First-principles data

According to r2SCAN+rVV10 with HSE06 band edges, a ScPt3(110)/RbBr(110) Schottky contact (remark: this method failed a lab check: a barrier's change between two metals on one substrate) has a φBn of 1.92 eV and a φBp of 3.44 eV. According to r2SCAN+rVV10 with HSE06 band edges, an Ag(100)/ZnSb2O6(100) Schottky contact (remark: this method failed a lab check: a barrier's change between two metals on one substrate) has a φBn of -0.116 eV and a φBp of 2.93 eV. At the r2SCAN+rVV10 with HSE06 band edges level, a Pb(001)/polar orthorhombic hafnia-type HfO2(110) stack shows a φBn of 2.53 eV. According to r2SCAN+rVV10 with HSE06 band edges, a La2BiO2(101)/CaPtO3(010) Schottky contact (remark: this method failed a lab check: a barrier's change between two metals on one substrate) has a φBn of 1.60 eV and a φBp of 1.51 eV. At the r2SCAN+rVV10 with HSE06 band edges level, a Re(0001)/YN(100) Schottky contact (remark: this method failed a lab check: a barrier's change between two metals on one substrate) shows a φBn of -0.143 eV and a φBp of 1.21 eV. At the r2SCAN+rVV10 with HSE06 band edges level, an Ag(111)/Li2O(111) stack shows a φBn of 4.94 eV. According to r2SCAN+rVV10 with HSE06 band edges, an Au(111)/Si3Ge(112) [diamond structure (110)] Schottky contact (remark: this method failed a lab check: a barrier's change between two metals on one substrate) has a φBn of 0.566 eV and a φBp of 0.259 eV. According to r2SCAN+rVV10 with HSE06 band edges, P6/mmm TaB2(10-11) on P63/mmc InGaO3(0001) (remark: this method failed a lab check: a barrier's change between two metals on one substrate) has a φBn of -0.0646 eV and a φBp of 3.36 eV. At the r2SCAN+rVV10 with HSE06 band edges level, monolayer SnSe in contact with Au(110) (remark: this method failed a lab check: a barrier's change between two contacts, against spectra) shows a φBn of 0.776 eV and a φBp of 0.769 eV. According to r2SCAN+rVV10 with HSE06 band edges, a Zr5Si3(10-11)/SnS(100) Schottky contact (remark: this method failed a lab check: a barrier's change between two metals on one substrate) has a φBn of 0.364 eV and a φBp of 0.865 eV. At the r2SCAN+rVV10 with HSE06 band edges level, Fm-3m ThGe(100) on P-4m2 CdZnTe2(100) [zincblende (110)] (remark: this method failed a lab check: a barrier's change between two metals on one substrate) shows a φBn of 0.830 eV and a φBp of 0.699 eV. According to r2SCAN+rVV10 with HSE06 band edges, a ThN(100)/CaO(100) Schottky contact (remark: this method failed a lab check: a barrier's change between two metals on one substrate) has a φBn of 1.03 eV and a φBp of 4.28 eV. At the r2SCAN+rVV10 with HSE06 band edges level, a V2GaC(0001)/YF3(010) Schottky contact (remark: this method failed a lab check: a barrier's change between two metals on one substrate) shows a φBn of 3.23 eV and a φBp of 7.08 eV. At the r2SCAN+rVV10 with HSE06 band edges level, a Hf2Ge(101)/MgAl2C2(10-11) Schottky contact (remark: this method failed a lab check: a barrier's change between two metals on one substrate) shows a φBn of 1.33 eV and a φBp of 1.20 eV. According to r2SCAN with hybrid band edges, amorphous LaYO3 on 4H-SiC (remark: a learned potential made the glass; this method failed a lab check: barrier for electrons) has a conduction band offset (LaYO3 minus 4H-SiC) of -0.0420 eV. At the r2SCAN+rVV10 with HSE06 band edges level, a Mn2Au(001)/BaHBr(001) Schottky contact (remark: this method failed a lab check: a barrier's change between two metals on one substrate) shows a φBn of 1.83 eV and a φBp of 2.25 eV. According to r2SCAN+rVV10 with HSE06 band edges, a V2AlC(0001)/TiO2(101) (I4_1/amd) Schottky contact (remark: this method failed a lab check: a barrier's change between two metals on one substrate) has a φBn of 0.138 eV and a φBp of 3.45 eV. At the r2SCAN+rVV10 with HSE06 band edges level, P63/mmc Ti3Al(0001) on Pnna SnWO4(010) (remark: this method failed a lab check: a barrier's change between two metals on one substrate) shows a φBn of -0.00924 eV and a φBp of 1.79 eV. According to r2SCAN+rVV10 with HSE06 band edges, Cu(001) on La2SiO5(−101) (X1 oxyorthosilicate structure) has a φBn of 2.57 eV. At the r2SCAN+rVV10 with HSE06 band edges level, Fm-3m TaN(100) on P3121 Te(10-10), fit 2 (remark: this method failed a lab check: a barrier's change between two metals on one substrate) shows a φBn of -0.0332 eV and a φBp of 0.445 eV. According to r2SCAN+rVV10 with HSE06 band edges, Fm-3m NiSi2(111) on Pnnm RuSb2(010) (remark: this method failed a lab check: a barrier's change between two metals on one substrate) has a φBn of -0.0790 eV and a φBp of 0.601 eV. At the r2SCAN+rVV10 with HSE06 band edges level, Fm-3m ScS(100) on Fm-3m SrO(100), fit 2 (remark: this method failed a lab check: a barrier's change between two metals on one substrate) shows a φBn of 1.06 eV and a φBp of 3.71 eV. At the r2SCAN with HSE06 band edges level, Sn on an InGaP2(001) substrate (remark: this method failed a lab check: a barrier's change between two contacts on one III–V crystal; this method failed a lab check: a barrier's change between two nitrides or other such compounds on Si or Ge) shows a φBn of 0.675 eV and a φBp of 1.06 eV. According to r2SCAN+rVV10 with HSE06 band edges, a ScNi2(110)/AgCl(110) Schottky contact (remark: this method failed a lab check: a barrier's change between two metals on one substrate) has a φBn of 0.122 eV and a φBp of 2.24 eV.